Compound & Case & Method & Remark & IP [eV] \\
\hline
MoSeTe & sheet & DFT-HSE06 & doubtful & 5.92 \\
Bi$_{2}$MnTe$_{4}$ & sheet, bilayer, 0° twist, Te over deeper-lying Te & PBE+D3(BJ) & - & 4.56 \\
SnSb$_{2}$Te$_{4}$ & sheet, bilayer, one layer rotated by 180°, Te directly above Te & DFT (LDA) & - & 5.15 \\
Bi$_{2}$Te$_{3}$ & sheet, bilayer, one layer rotated by 180°, Te directly above Te & rev-vdW-DF2 & - & 5.32 \\
GaInSe$_{2}$ & sheet, double layer, interlayer rotation 180°, Se at the In top site & r2SCAN+rVV10 & doubtful & 6.09 \\
MoS$_{2}$ & sheet, double layer, interlayer rotation 180°, S at the Mo top site & PBE+D3(BJ) & - & 5.44 \\
GeBiSbTe4 & sheet & r2SCAN+rVV10 & doubtful & 5.35 \\
HfS$_{2}$ & sheet & PBE+D3(BJ) & - & 6.33 \\
WS2 & sheet, two layers, turned 180°, S over S & PW91 & - & 5.54 \\
GaTe & sheet, two monolayers in the same orientation, tellurium above gallium & HSE06@PBE & doubtful & 5.13 \\
WTe$_{2}$ & sheet, double layer, interlayer rotation 180°, Te at the W top site & DFT-PBE & - & 4.62 \\
WSeTe & sheet, untwisted bilayer, Te facing a hollow of the other layer & PBE+D3(BJ) & doubtful & 5.26 \\
Bi$_{2}$Te$_{2}$Se & sheet, two monolayers in the same orientation, tellurium above bismuth & rSCAN & - & 5.33 \\
InSe & sheet & r2SCAN+rVV10 & - & 6.27 \\
AlInCdS$_{4}$ & sheet, bilayer, one layer rotated by 180°, S over deeper-lying S & r2SCAN+rVV10 & doubtful & 5.28 \\
InS & sheet, two layers, parallel, S over In & HSE06@PBE & - & 6.54 \\
BiSbSe$_{3}$ & sheet, bilayer, one layer rotated by 180°, Se over deeper-lying Se & DFT (LDA) & doubtful & 5.70 \\
InScSTe2 & sheet, two layers, turned 180°, S over In & HSEsol & doubtful & 4.95 \\
PbSb2Te4 & sheet, two layers, parallel, Te over Te & DFT-PBE & - & 4.92 \\
BiSbSeTe$_{2}$ & sheet, two monolayers in the same orientation, tellurium above antimony & DFT (LDA) & - & 5.19 \\
MoSe2 & sheet, two layers, parallel, Se over a hollow & DFT-PBE & doubtful & 5.12 \\
HfSe$_{2}$ & sheet, two monolayers in the same orientation, selenium above hafnium & DFT-PBE & - & 5.47 \\
PbBr$_{2}$ & sheet, bilayer, 0° twist, Br over deeper-lying Br & HSE06@PBE & - & 7.48 \\
NiClBr & sheet, bilayer, one layer rotated by 180°, Cl directly above Cl & PBE+D3(BJ) & doubtful & 5.44 \\